LuAlO3 (LuAP) (R3c, No. 161)
functional: DFT (r2SCAN)
remark: doubtful
hole mass (harmonic mean over directions): 0.924 m_e

Bi2S2Se (P2/m, No. 10)
functional: PBE+D3(BJ)
remark: doubtful: the gap is so narrow that the bands may be inverted
hole mass (harmonic mean over directions): 0.191 m_e

Ga2AlAs2Sb (Cm, No. 8)
functional: DFT-PBE
hole mass (harmonic mean over directions): 0.072 m_e

ZrSiC2 (P63mc, No. 186)
functional: DFT-PBE
hole mass (harmonic mean over directions): 0.213 m_e